DFT results

* beta-BaV2(P2O7)2: r2SCAN+U modulus of rigidity (G) 43 GPa, Young's modulus E 104 GPa
* SiAs4Se8 [P-4]: r2SCAN+rVV10 modulus of rigidity (G) 9 GPa, Young's modulus E 22 GPa
* Hf2S3 [C2/m]: LDA modulus of rigidity (G) 59 GPa, Young's modulus E 146 GPa
* Sr3TiO5 [I4/mcm]: r2SCAN modulus of rigidity (G) 48 GPa, Young's modulus E 121 GPa
* Sc4SeS2 [R-3m]: r2SCAN modulus of rigidity (G) 47 GPa, Young's modulus E 119 GPa
* CON2S2 [P212121]: r2SCAN+rVV10 modulus of rigidity (G) 6 GPa, Young's modulus E 15 GPa
* Fe3Co [P4/mmm]: r2SCAN modulus of rigidity (G) 108 GPa, Young's modulus E 273 GPa
* LiTi2Ir3 [P-3m1]: r2SCAN modulus of rigidity (G) 114 GPa, Young's modulus E 292 GPa
* CoZnSb2 [P-3m1]: r2SCAN modulus of rigidity (G) 43 GPa, Young's modulus E 112 GPa
* In4Te3 [Pnnm]: r2SCAN+rVV10 modulus of rigidity (G) 18 GPa, Young's modulus E 44 GPa
* TaGe [P213]: r2SCAN modulus of rigidity (G) 99 GPa, Young's modulus E 253 GPa
* titanium trisulphide [P21/m]: r2SCAN+rVV10 modulus of rigidity (G) 27 GPa, Young's modulus E 68 GPa